Computed values

* tetragonal VAu3 in I4/mmm, neutral gold on the vanadium site (Au(V)), 32-atom simulation cell, Au-rich chemical potentials: r2SCAN-L (remark: doubtful: it includes the strain energy of another functional's geometry) energy of formation 0.2 eV
* orthorhombic CaNi2O5 in Pmmn, (100) facet, 8.9 Å thick layer: N12 (remark: doubtful: the cells may be in different spin or electronic states, so their differences needn't come from the stated change) electronic density of states near the Fermi level (within about 0.2 eV) 0.404 states/eV per atom, spin polarisation in the vicinity of the Fermi level -47.41 %, largest local spin magnetic moment μ_spin 0.580 μB
* triclinic ZnIn2S2Se2 in P1, phosphorus dopant on a selenium site (PSe) (site 2 of 2), on 1 of 10 sublattice sites: r2SCAN a 5.607 Å, lattice constant b 5.638 Å, unit cell dimension c 6.886 Å, average distance from the dopant site to its 3 nearest neighbors 2.468 Å, ΔV/V (per-atom volumes) -0.101 %
* cubic NbMnIrAl in F-43m: PET-OMat-S (machine-learned potential) atomic volume 14 A^3/atom
* Mg5SSe4 in Immm: HSE06 theoretical widest gap in the density of states around E_F 2.691 eV, theoretical E_gap (HOMO-LUMO) 2.691 eV
* SrMgPt2Si2 in P-3m1: PBEsol (remark: without LO-TO splitting) highest phonon wavenumber at q = 0 (without LO–TO splitting) 340 cm-1
* monoclinic PtAu3 in C2/m, neutral platinum vacancy (VPt), 32-atom simulation cell, Pt-rich chemical potentials: WC (remark: doubtful: it includes the strain energy of another functional's geometry) energy of formation 1.1 eV
* Ca2AgIn, film with its surfaces parallel to the (100) planes, roughly 10 Å in thickness, a {110} face of the cubic parent, outermost calcium substituted with barium: r2SCAN electronic density of states near the Fermi level (within about 0.2 eV) 0.643 states/eV per atom